amorphous SiO2 film surface with an areal OH density of 4.1/nm², bis(cyclopentadienyl)ruthenium adsorbed on a full inhibitor layer of bis(dimethylamino)dimethylsilane (bound by SiMe2(NMe2)2 + H* → SiC4H12N* + C2H7N; 2.1 per nm²), A = 1.45 nm² per cell by r2SCAN+rVV10 (remark: one patch of a glass that a learned potential made; the slab has a lower form) -> shortest distance from the molecule's H to the surface's O 2.49 Å, height of the precursor's Ru above the undisturbed layer's top heavy atom 1.1 Å, net Bader charge of the adsorbed molecule 0.00 e